Simulation summary

Formula & Symmetry & Functional & Energy of formation [eV per atom] \\
\hline
K$_{2}$Mn$_{3}$AlGe$_{4}$ & P4/nmm & DFT (r2SCAN) & -0.14 \\